Simulation summary

[r2SCAN ΔSCF on r2SCAN+rVV10 geometries] hydroxylated hexagonal La2O3(0001), with 10.0 OH per nm², F atom (bonded to 3 La of the surface) of reacted F2 (split into 2 × F (on La)), coverage 0.83 per nm² (remark: not checked against measurements; one of several forms of this termination; the surface is metastable, as it has a lower form; other products may be lower): initial-state part of the F 1s shift (relative to F bonded to F in gaseous F2) = -6.15 eV